| compound | case | method | remark | result |
|---|---|---|---|---|
| hydrogenated amorphous silicon carbonitride (SiCN:H) with 39% H (modelled as Si36N22C28H54) | reaction Si-CH3 + H2O → Si-OH + CH4 of one molecule with one Si-CH3 bond, at one 1.86 Å bond picked as typical, with the attacked Si bonded to 2 N and 2 C, and the leaving C to 3 H and 1 Si at angles of 110°, 110° and 113° to the bond, at the transition state | r2SCAN+rVV10 | the glass is a bond-switching model | imaginary frequency ωi of the unstable mode in an otherwise rigid glass 800 1/cm; distance between the attacked Si and the leaving C 2.25 Å; Si···O separation of the attacked centre and the guest molecule's O 1.87 Å; O–H distance (O from the molecule, H the transferred atom) 1.07 Å; C(leaving)–H(transferred) distance 1.59 Å |
| hydrogenated amorphous silicon-carbon alloy (a-SiC:H) with 42 at.% H (model composition Si40C44H60) | reaction Si-Si + H2 → Si-H + H-Si of one molecule with one Si-Si bond, at one 2.4 Å bond picked as typical, with the attacked Si bonded to 3 C and 1 Si, and the leaving Si to 1 H, 1 C and 2 Si at angles of 106°, 107° and 115° to the bond, at the transition state | r2SCAN+rVV10 | the glass is a bond-switching model; other bonds change too; the highest of 2 saddles; a higher saddle may lie on the way | imaginary frequency ωi of the unstable mode in an otherwise rigid glass 717 1/cm; r(Si_attacked···Si_leaving) 2.90 Å; distance from the molecule-derived attacking H to the attacked Si site 1.97 Å; distance between the attacking H of the molecule and the transferred H 1.32 Å; Si(leaving)–H(transferred) distance 2.66 Å |
| organosilicate glass (SiCOH) with one methyl group to each Si (modelled as Si22C22O33H66) | reaction Si-CH3 + H2 → Si-H + CH4 of one molecule with one Si-CH3 bond, at one 1.84 Å bond picked as typical, with the attacked Si bonded to 3 O and 1 C, and the leaving C to 3 H and 1 Si at angles of 111°, 111° and 111° to the bond, at the transition state | r2SCAN+rVV10 | the glass is a bond-switching model; other bonds change too | imaginary frequency ωi of the unstable mode in an otherwise rigid glass 1274 1/cm; distance between the attacked Si and the leaving C 2.18 Å; distance from the molecule-derived attacking H to the attacked Si site 1.68 Å; distance between the attacking H of the molecule and the transferred H 1.12 Å; C(leaving)–H(transferred) distance 1.36 Å |
| methyl-terminated OSG (SiCOH) with Me/Si ≈ 0.33 (Si30C10O55H30 cell) | reaction Si-CH3 + HF → Si-F + CH4 of one molecule with one Si-CH3 bond, at the top of the barrier for cleaving one typical 1.84 Å bond between the attacked Si center with 3 O and 1 C ligands and a leaving C connected to 3 H and 1 Si at 111, 111 and 111 degrees to that bond | r2SCAN+rVV10 | the glass is a bond-switching model | imaginary frequency ωi of the unstable mode in an otherwise rigid glass 682 1/cm; distance between the attacked Si and the leaving C 2.10 Å; Si···F separation of the attacked centre and the guest molecule's F 1.97 Å; F–H distance (F from the molecule, H the transferred atom) 1.23 Å; C(leaving)–H(transferred) distance 1.29 Å |
| organosilicate glass (SiCOH) with CH3/Si = 2/3 (Si27C18O45H54 model) | reaction Si-CH3 + H2 → Si-H + CH4 of one molecule with one Si-CH3 bond, at the transition state for a single 1.84 Å bond selected for its low TS energy, attacked Si coordinated by 3 O and 1 C, leaving C by 3 H and 1 Si at 110°, 111° and 112° to that bond | r2SCAN+rVV10 | the glass is a bond-switching model; other bonds change too | imaginary frequency ωi of the unstable mode in an otherwise rigid glass 1270 1/cm; distance between the attacked Si and the leaving C 2.16 Å; distance from the molecule-derived attacking H to the attacked Si site 1.66 Å; distance between the attacking H of the molecule and the transferred H 1.13 Å; C(leaving)–H(transferred) distance 1.36 Å |
| a-GeO2 | reaction Ge-O + HF → Ge-F + H-O of one molecule with one Ge-O bond, transition state for one 1.76 Å Ge–O bond chosen for a low TS energy, attacked Ge bonded to 4 O, leaving O bonded to 2 Ge with a bond angle of 110° | r2SCAN+rVV10 | a learned potential made the glass; the attacked bond doesn't fully break | imaginary frequency ωi of the unstable mode in an otherwise rigid glass 617 1/cm; distance between the attacked Ge and the leaving O 1.86 Å; Ge···F separation of the attacked centre and the guest molecule's F 2.03 Å; F–H distance (F from the molecule, H the transferred atom) 1.18 Å; O(leaving)–H(transferred) distance 1.21 Å |
| P-doped silica glass (PSG, atomic P/Si = 1/8, Si32P4O74 supercell) | reaction Si-O + H2O → Si-OH + H-O of one molecule with one Si-O bond, transition state for attack on a representative 1.62 Å Si–O bond, attacked Si coordinated by 4 O, leaving O by 2 Si at 137° to that bond | r2SCAN+rVV10 | the glass is a bond-switching model | imaginary frequency ωi of the unstable mode in an otherwise rigid glass 878 1/cm; distance between the attacked Si and the leaving O 2.00 Å; Si···O separation of the attacked centre and the guest molecule's O 1.76 Å; O–H distance (O from the molecule, H the transferred atom) 1.22 Å; O(leaving)–H(transferred) distance 1.20 Å |
| a-TiO2 | reaction Ti-O + HF → Ti-F + H-O of one molecule with one Ti-O bond, activated complex at one 1.88 Å bond selected for a low-lying TS, attacked Ti centre with 6 O ligands, departing O linked to 3 Ti at 94° and 131° to that bond | r2SCAN+rVV10 | a learned potential made the glass; the attacked bond doesn't fully break; a higher saddle may lie on the way | imaginary frequency ωi of the unstable mode in an otherwise rigid glass 103 1/cm; distance between the attacked Ti and the leaving O 2.03 Å; Ti···F separation of the attacked centre and the guest molecule's F 2.18 Å; F–H distance (F from the molecule, H the transferred atom) 1.10 Å; O(leaving)–H(transferred) distance 1.24 Å |
| amorphous Al2O3 | reaction Al-O + H2S → Al-SH + H-O of one molecule with one Al-O bond, at one 1.82 Å bond picked as typical, with the attacked Al bonded to 5 O, and the leaving O to 3 Al at angles of 118° and 132° to the bond, at the transition state | r2SCAN+rVV10 | a learned potential made the glass; other bonds change too; the attacked bond doesn't fully break | imaginary frequency ωi of the unstable mode in an otherwise rigid glass 669 1/cm; distance between the attacked Al and the leaving O 1.99 Å; Al···S separation of the attacked centre and the guest molecule's S 2.52 Å; S–H distance (S from the molecule, H the transferred atom) 1.51 Å; O(leaving)–H(transferred) distance 1.32 Å |
| SiOCN (amorphous, 11 at% H, model formula Si40O40N18C10H14) | reaction Si-C + HF → Si-F + H-C of one molecule with one Si-C bond, at one 1.84 Å bond picked for a low transition state, with the attacked Si bonded to 2 O, 1 N and 1 C, and the leaving C to 4 Si at angles of 96°, 103° and 119° to the bond, at the transition state | r2SCAN+rVV10 | the glass is a bond-switching model; other bonds change too; the highest of 2 saddles; the H passes by way of another atom; a higher saddle may lie on the way | imaginary frequency ωi of the unstable mode in an otherwise rigid glass 125 1/cm; distance between the attacked Si and the leaving C 2.89 Å; Si···F separation of the attacked centre and the guest molecule's F 1.58 Å; F–H distance (F from the molecule, H the transferred atom) 3.29 Å; C(leaving)–H(transferred) distance 2.03 Å |
| silicon-rich hydrogenated amorphous silicon nitride (SiN:H) with 13% H (modelled as Si52N56H16) | reaction Si-N + NH3 → Si-NH2 + H-N of one molecule with one Si-N bond, at one 1.78 Å bond picked for a low transition state, with the attacked Si bonded to 3 N and 1 Si, and the leaving N to 3 Si at angles of 103° and 113° to the bond, at the transition state | r2SCAN+rVV10 | the glass is a bond-switching model | imaginary frequency ωi of the unstable mode in an otherwise rigid glass 978 1/cm; distance between the attacked Si and the leaving N 2.39 Å; Si···N separation of the attacked centre and the guest molecule's N 1.83 Å; N–H distance (N from the molecule, H the transferred atom) 1.25 Å; N(leaving)–H(transferred) distance 1.29 Å |
| a-SiO2 | reaction Si-O + HCl → Si-Cl + H-O of one molecule with one Si-O bond, transition state for attack on a representative 1.62 Å Si–O bond, attacked Si coordinated by 4 O, leaving O by 2 Si at 142° to that bond | r2SCAN+rVV10 | a learned potential made the glass | imaginary frequency ωi of the unstable mode in an otherwise rigid glass 31 1/cm; distance between the attacked Si and the leaving O 1.91 Å; Si···Cl separation of the attacked centre and the guest molecule's Cl 2.39 Å; Cl–H distance (Cl from the molecule, H the transferred atom) 1.82 Å; O(leaving)–H(transferred) distance 1.03 Å |
| amorphous Si36F8O68 representing fluorosilicate glass (SiOF) with 7 at.% F | reaction Si-F + NH3 → Si-NH2 + HF of one molecule with one Si-F bond, at one 1.58 Å bond picked as typical, with the attacked Si bonded to F at 1.58, O at 1.60, O at 1.61 and O at 1.61 Å, and the leaving F to 1 Si, at the transition state | r2SCAN+rVV10 | the glass is a bond-switching model | imaginary frequency ωi of the unstable mode in an otherwise rigid glass 364 1/cm; distance between the attacked Si and the leaving F 2.29 Å; Si···N separation of the attacked centre and the guest molecule's N 1.81 Å; N–H distance (N from the molecule, H the transferred atom) 1.15 Å; F(leaving)–H(transferred) distance 1.31 Å |
| amorphous Si44N62H26 (a model of SiN:H at 20 at.% H concentration) | reaction Si-N + HF → Si-F + H-N of one molecule with one Si-N bond, for one 1.8 Å Si–N linkage taken as typical, its attacked Si having 4 bonds to N and its outgoing N bridging 3 Si at 113° and 140° to the linkage, computed at the transition state | r2SCAN+rVV10 | the glass is a bond-switching model; the attacked bond doesn't fully break; a higher saddle may lie on the way | imaginary frequency ωi of the unstable mode in an otherwise rigid glass 44 1/cm; distance between the attacked Si and the leaving N 1.94 Å; Si···F separation of the attacked centre and the guest molecule's F 2.26 Å; F–H distance (F from the molecule, H the transferred atom) 1.44 Å; N(leaving)–H(transferred) distance 1.10 Å |
| amorphous HfSiO4 | reaction Si-O + H2 → Si-H + H-O of one molecule with one Si-O bond, at one 1.59 Å bond picked for a low transition state, with the attacked Si bonded to 4 O, and the leaving O to 1 Si and 1 Hf at an angle of 103° to the bond, at the transition state | r2SCAN+rVV10 | a learned potential made the glass; the attacked bond doesn't fully break | imaginary frequency ωi of the unstable mode in an otherwise rigid glass 1283 1/cm; distance between the attacked Si and the leaving O 1.68 Å; distance from the molecule-derived attacking H to the attacked Si site 1.81 Å; distance between the attacking H of the molecule and the transferred H 1.08 Å; O(leaving)–H(transferred) distance 1.18 Å |
| amorphous Hf2Si2O5N2 | reaction Hf-N + NH3 → Hf-NH2 + H-N of one molecule with one Hf-N bond, at one 2.06 Å bond picked for a low transition state, with the attacked Hf bonded to 3 O and 2 N, and the leaving N to 4 Hf at angles of 94°, 103° and 136° to the bond, at the transition state | r2SCAN+rVV10 | a learned potential made the glass; other bonds change too; the attacked bond doesn't fully break | imaginary frequency ωi of the unstable mode in an otherwise rigid glass 1458 1/cm; distance between the attacked Hf and the leaving N 2.18 Å; Hf···N separation of the attacked centre and the guest molecule's N 2.33 Å; N–H distance (N from the molecule, H the transferred atom) 1.41 Å; N(leaving)–H(transferred) distance 1.37 Å |
| amorphous SiBCN with 8% H (modelled as Si28B24N54C8H10) | reaction Si-N + HF → Si-F + H-N of one molecule with one Si-N bond, at one 1.74 Å bond picked as typical, with the attacked Si bonded to 4 N, and the leaving N to 1 B and 2 Si at angles of 116° and 121° to the bond, at the transition state | r2SCAN+rVV10 | the glass is a bond-switching model; other bonds change too; the attacked bond doesn't fully break | imaginary frequency ωi of the unstable mode in an otherwise rigid glass 772 1/cm; distance between the attacked Si and the leaving N 1.85 Å; Si···F separation of the attacked centre and the guest molecule's F 2.09 Å; F–H distance (F from the molecule, H the transferred atom) 1.16 Å; N(leaving)–H(transferred) distance 1.31 Å |
| a-CaMgSi2O6 | reaction Ca-O + H2O → Ca-OH + H-O of one molecule with one Ca-O bond, at one 2.24 Å bond picked for a low transition state, with the attacked Ca bonded to 5 O, and the leaving O to 1 Si, 1 Mg and 1 Ca at angles of 99° and 107° to the bond, at the transition state | r2SCAN+rVV10 | a learned potential made the glass; other bonds change too; the attacked bond doesn't fully break | imaginary frequency ωi of the unstable mode in an otherwise rigid glass 464 1/cm; distance between the attacked Ca and the leaving O 2.43 Å; Ca···O separation of the attacked centre and the guest molecule's O 2.28 Å; O–H distance (O from the molecule, H the transferred atom) 1.38 Å; O(leaving)–H(transferred) distance 1.11 Å |
| OSG (SiCOH) with a Si-CH2-Si to Si-O-Si ratio of 1:3 (Si32C16O48H32 cell) | reaction Si-C + NH3 → Si-NH2 + H-C of one molecule with one Si-C bond, at the top of the barrier for cleaving one typical 1.85 Å bond between the attacked Si center with 2 O and 2 C ligands and a leaving C connected to 2 H and 2 Si at 110, 110 and 111 degrees to that bond | r2SCAN+rVV10 | the glass is a bond-switching model | imaginary frequency ωi of the unstable mode in an otherwise rigid glass 1134 1/cm; distance between the attacked Si and the leaving C 2.29 Å; Si···N separation of the attacked centre and the guest molecule's N 1.86 Å; N–H distance (N from the molecule, H the transferred atom) 1.35 Å; C(leaving)–H(transferred) distance 1.30 Å |
| amorphous Si2N2O | reaction Si-O + H2 → Si-H + H-O of one molecule with one Si-O bond, at one 1.64 Å bond picked for a low transition state, with the attacked Si bonded to 1 O and 3 N, and the leaving O to 2 Si at an angle of 115° to the bond, at the transition state | r2SCAN+rVV10 | a learned potential made the glass; the attacked bond doesn't fully break | imaginary frequency ωi of the unstable mode in an otherwise rigid glass 1187 1/cm; distance between the attacked Si and the leaving O 1.79 Å; distance from the molecule-derived attacking H to the attacked Si site 1.66 Å; distance between the attacking H of the molecule and the transferred H 1.16 Å; O(leaving)–H(transferred) distance 1.16 Å |
| a-Si4O5N2 | reaction Si-O + HF → Si-F + H-O of one molecule with one Si-O bond, transition state for attack on a representative 1.62 Å Si–O bond, attacked Si coordinated by 4 O, leaving O by 2 Si at 131° to that bond | r2SCAN+rVV10 | a learned potential made the glass | imaginary frequency ωi of the unstable mode in an otherwise rigid glass 233 1/cm; distance between the attacked Si and the leaving O 1.77 Å; Si···F separation of the attacked centre and the guest molecule's F 1.93 Å; F–H distance (F from the molecule, H the transferred atom) 1.37 Å; O(leaving)–H(transferred) distance 1.06 Å |
| hydrogenated amorphous silicon, with 10% H (modelled as H12Si108) | reaction Si-Si + H2O → Si-OH + H-Si of one molecule with one Si-Si bond, at one 2.37 Å bond picked as typical, with the attacked Si bonded to 4 Si, and the leaving Si to 4 Si at angles of 90°, 96° and 116° to the bond, at the transition state | r2SCAN+rVV10 | a learned potential made the glass; the highest of 2 saddles; a higher saddle may lie on the way | imaginary frequency ωi of the unstable mode in an otherwise rigid glass 227 1/cm; r(Si_attacked···Si_leaving) 3.14 Å; Si···O separation of the attacked centre and the guest molecule's O 1.94 Å; O–H distance (O from the molecule, H the transferred atom) 1.00 Å; Si(leaving)–H(transferred) distance 2.47 Å |
| a-Na2Si2O5 | reaction Na-O + H2O → Na-OH + H-O of one molecule with one Na-O bond, at one 2.23 Å bond picked as typical, with the attacked Na bonded to 5 O, and the leaving O to 1 Si and 3 Na at angles of 97°, 97° and 134° to the bond, at the transition state | r2SCAN+rVV10 | a learned potential made the glass; other bonds change too; the attacked bond doesn't fully break | imaginary frequency ωi of the unstable mode in an otherwise rigid glass 99 1/cm; distance between the attacked Na and the leaving O 2.39 Å; Na···O separation of the attacked centre and the guest molecule's O 2.28 Å; O–H distance (O from the molecule, H the transferred atom) 2.57 Å; O(leaving)–H(transferred) distance 0.97 Å |
| a-AlN | reaction Al-N + NH3 → Al-NH2 + H-N of one molecule with one Al-N bond, at one 1.9 Å bond picked as typical, with the attacked Al bonded to 4 N, and the leaving N to 4 Al at angles of 112°, 116° and 121° to the bond, at the transition state | r2SCAN+rVV10 | a learned potential made the glass; other bonds change too; the attacked bond doesn't fully break | imaginary frequency ωi of the unstable mode in an otherwise rigid glass 450 1/cm; distance between the attacked Al and the leaving N 4.16 Å; Al···N separation of the attacked centre and the guest molecule's N 1.84 Å; N–H distance (N from the molecule, H the transferred atom) 1.25 Å; N(leaving)–H(transferred) distance 1.22 Å |